gas-phase dissociative ionization e⁻ + HfCp(OH)2 → Hf(OH)2 + Cp⁺ + 2 e⁻; CCSD(T)//ωB97X-D3(BJ) (remark: not checked against measurements); minimum energy thermochemically required for the reaction at 0 K: 12.51 eV
polar orthorhombic (Pca21) HfO$_{2}$ with Nd on 6.25% of the cation sites and compensating vacancies on 1.56% of the O sites, coherent with the (111) plane of the polar phase at +2% biaxial strain, in its own most stable orientation, one SQS supercell (Hf$_{30}$Nd$_{2}$O$_{63}$); DFT-r2SCAN (remark: not checked against measurements); relative energy with respect to the ferroelectric Pca2_1 film: 0.0 meV per formula unit
intergranular diffusion of H along the Σ9 (221)[1-10] symmetric tilt boundary in bcc Mo; DFT-PBEsol (remark: the same calculation in r2SCAN missed its lab check); segregation energy referenced to the solute's lowest-energy site in bulk Mo (negative values favor segregation): -0.92 eV
solid-phase Os$_{3}$(CO)$_{9}$Se$_{2}$, molecular crystal in the P-1 structure, primitive cell of 2 formula units; r²SCAN-D4//rev-vdW-DF2 (remark: the same calculation in rev-vdW-DF2 missed its lab check on differences between like compounds); static energy of sublimation ΔE$_{sub}$, phonons and molecular vibrations excluded: 122.5 kJ mol⁻¹; latent heat of sublimation at 298 K: 118.2 kJ mol⁻¹; change in D4 dispersion energy on sublimation (static, gas minus crystal): 85.8 kJ mol⁻¹
Ga_Al near the a-Al$_{2}$O$_{3}$/a-In$_{3}$GaZn$_{2}$O$_{8}$ interface, 1.7 Å into the amorphous Al2O3 from interface 1, at a site bonded to 4 O, Fermi level at the VBM of amorphous In3GaZn2O8, against α-Ga and fcc Al; HISS (remark: one site in one model; a hybrid's energy for a metal is a doubtful reference; not checked against measurements); E^f (q = 0): 3.06 eV
reaction Mo(CH3C(CH2)(CH3)N)((CH3)3CN)(N(CH3)2)2* → Mo((CH3)3CN)(N(CH3)2)2* + CH3C(CH2)(CH3)N* on Mo/Si-terminated tetragonal MoSi2(110); rev-vdW-DF2 (remark: the barrier may be too low, as DFT didn't follow the whole path); stretched Mo-N bond length in the TS geometry (bond breaking): 2.78 Å; ν‡ (magnitude of the imaginary frequency, fixed slab): 47 1/cm; net atomic Bader charges summed over the adsorbate in the transition state: -1.28 e; ZPE correction to the forward barrier: -0.03 eV
amorphous In-Ga-O with In:Ga = 1:2, In atom (neighbours O at 2.03, 2.06, 2.16, 2.22 and 2.25 Å; nearest metal Ga at 3.04 Å; 7.1 Å from the defect) at an O vacancy holding one H (charge 0; as H on metal; the missing O was bonded to 2 In and 2 Ga; nearest metals Ga at 1.7 Å, Ga at 2.3 Å, In at 2.4 Å, In at 2.6 Å and Ga at 3.6 Å); HSE06 on r²SCAN geometries (remark: not checked against measurements; a learned potential made the glass; it may ionize in a larger cell; this method's Ga and In couplings were 30 to 70% too small in two measured radicals; the isotropic part lacks core polarization; this form is never the stable one in HSE06); isotropic part of the ¹¹⁵In hyperfine tensor: 192 MHz; principal ¹¹⁵In hyperfine coupling constant of least magnitude: 185 MHz; A$_{mid}$(¹¹⁵In) (hyperfine principal value of intermediate magnitude): 186 MHz; largest-magnitude principal value of the ¹¹⁵In hyperfine tensor: 206 MHz
amorphous Ga-Zn-O with Ga:Zn = 1:2, Ga atom (bonded to 4 O; 3.92 Å from the defect) at an O vacancy holding one H (charge -1; as H on metal; the missing O was bonded to 4 Zn; nearest metals Zn at 1.8 Å, Zn at 1.8 Å, Zn at 2.0 Å, Zn at 2.2 Å and Ga at 3.1 Å); DFT-r2SCAN (remark: not checked against measurements; a learned potential made the glass; it may ionize in a larger cell; metals trap two of the electrons, and in HSE06 such forms are almost never as stable as charge +1; without the cell's charged background, about 0.2 eV higher per unit of positive charge; with the core hole its sign may differ); initial-state contribution to the Ga 1s binding energy shift from the average over Ga atoms in the defect-free film: -0.67 eV; initial-state Ga 1s core-level binding energy shift relative to the same atom in the defect-free structure: -0.07 eV